When K2AgPO4 (I-42m) is calculated with PBEsol+D3(BJ), the hole mass (harmonic mean over directions) is 1.737 m_e.

When Cd2HfSnO6 (R3) is calculated with LDA, the hole mass (harmonic mean over directions) is 2.520 m_e, the highest zone-centre vibration of the computed cell is 749.9 cm⁻¹ and the energy of mixing from CdSnO3 and CdHfO3 in the R3c structure is -2.770 meV/atom.

We ran MVS on In3Al2As5 (Imm2) and found that its hole mass (harmonic mean over directions) is 0.269 m_e.

We ran r2SCAN on SbInSe3 (R3c) and found that its hole mass (harmonic mean over directions) is 0.713 m_e, its elastic constant C11 is 44.31 GPa, its elastic constant C12 is 30.36 GPa, its elastic constant C13 is 12.52 GPa and its elastic constant C33 is 36.44 GPa.

We ran r2SCAN+rVV10 on RbK4F5 (C2/m) (remark: doubtful) and found that its hole mass (harmonic mean over directions) is 2.814 m_e.

We ran SCAN+rVV10 on BaBi2ZrO6 (R-3) (remark: doubtful) and found that its hole mass (harmonic mean over directions) is 1.402 m_e.

We ran PBEsol on LiAgSc2Te4 (I-4) and found that its hole mass (harmonic mean over directions) is 1.824 m_e, its shear modulus (Hill average) is 5.39 GPa, its Young's modulus (Hill average) is 15.33 GPa, its elastic constant C11 is 37.65 GPa and its elastic constant C12 is 29.04 GPa.

When GaAlInB2N5 (Cm) is calculated with r2SCAN+D3(BJ), the hole mass (harmonic mean over directions) is 0.953 m_e.

We ran HSE06 on NaSrSCl (R3m) (remark: doubtful) and found that its hole mass (harmonic mean over directions) is 1.505 m_e.

When Al4PAs2Sb (I-4) is calculated with r2SCAN, the hole mass (harmonic mean over directions) is 0.283 m_e.

When PbCd2SeS2 (Cm) is calculated with TPSS, the hole mass (harmonic mean over directions) is 1.243 m_e.

We ran PBEsol on CsYO2 (R-3m) and found that its hole mass (harmonic mean over directions) is 1.040 m_e, its shear modulus (Hill average) is 47.78 GPa, its Young's modulus (Hill average) is 121.1 GPa, its elastic constant C11 is 190.3 GPa and its elastic constant C12 is 54.72 GPa.

We ran GAM on Cs5AgO2Te (P4/mmm) (remark: doubtful) and found that its hole mass (harmonic mean over directions) is 1.877 m_e.

We ran r2SCAN on K2PdF3Cl (Amm2) (remark: doubtful) and found that its hole mass (harmonic mean over directions) is 1.724 m_e.

We ran PBEsol on SrPdCl6 (R-3m) and found that its hole mass (harmonic mean over directions) is 2.134 m_e, its elastic constant C11 is 8.31 GPa, its elastic constant C12 is 3.87 GPa, its elastic constant C13 is 14.35 GPa and its elastic constant C33 is 65.43 GPa.

We ran PBEsol on LiAlSn2O6 (R3) (remark: doubtful) and found that its hole mass (harmonic mean over directions) is 1.976 m_e.